Calculated properties

rev-vdW-DF2 gives Ni(CH2CHCH2)Cp adsorbed on Si-terminated NiSi2(111) precovered with 5.2 H per nm² (1.15 nm² cell) a closest Ni(ads)–Si(surf) contact of 2.31 angstrom, a closest C(ads)–Si(surf) contact of 1.91 angstrom, a maximum Ni-C bond length within the adsorbate of 2.21 angstrom and a longest C–C bond in the adsorbed species of 1.51 angstrom.
rev-vdW-DF2 predicts that atomic Ni adsorbed on Ni/Si-terminated NiSi(111) precovered with 10.4 O per nm² (1.16 nm² cell) (remark: the surface itself rearranges; the layer rearranges into a lower form than its reference; an adsorbed atom has sunk below the surface; the layer has a lower arrangement that the search missed; the search may have missed a lower arrangement of the layer; may include a further rebuilding of the surface) has a closest Ni(ads)–Si(surf) contact of 2.19 angstrom and a shortest Ni(adsorbate)–Ni(surface) bond length of 2.41 angstrom.